When Zr3Hg2C2 in R-3m is calculated with r2SCAN, the energy of formation is -0.74 eV per atom.
When Tl2HfO3 in Pnma is calculated with r2SCAN+rVV10, the energy of formation is -2.18 eV per atom.
When sulvanite-type copper tantalum telluride is calculated with r2SCAN+rVV10, the volume is 25.7 Å³ per atom.
When Al1 Au3 O2 in No. 166 is calculated with r2SCAN, the energy of formation is -1.35 eV per atom.
We ran r2SCAN on the (0001) facet of C8 Ti12 Tl5 in No. 187 (remark: on (0001), next to Tl) and found that its barrier to splitting gaseous H2O in r2SCAN is 1.37 eV, its barrier to splitting adsorbed H2O in r2SCAN is 1.51 eV, its transition-state energy for splitting H2O in r2SCAN is 1.37 eV and its energy of H2O's fragments side by side in r2SCAN is 0.87 eV.
When HgCd3In8Se16 in P-42m is calculated with DD-r2SCANH with spin-orbit coupling, the calculated band gap is 1.95 eV.
When Ge1 Ti1 in No. 225 is calculated with r2SCAN, the net moment is 0.00 μB per atom.
When K1 O2 Sb1 in No. 15 is calculated with r2SCAN, the net moment is 0.00 μB per atom.
We ran r2SCAN on germanium monoarsenide (GeAs) in No. 2 and found that its volume is 37.6 Å³ per atom.
When the (105) facet of Al2 Ca1 Pt2 in No. 139 is calculated with r2SCAN, the surface energy is 1.28 J/m².
We ran r2SCAN on Ge10 O17 in No. 1 and found that its net moment is 0.00 μB per atom.
When the (001) facet of Ni3 P3 Zr1 in No. 139 is calculated with r2SCAN (remark: on (001), nearest to P), the barrier to splitting gaseous H2S in r2SCAN is 0.07 eV, the barrier to splitting adsorbed H2S in r2SCAN is 0.22 eV and the transition-state energy for splitting H2S in r2SCAN is 0.07 eV.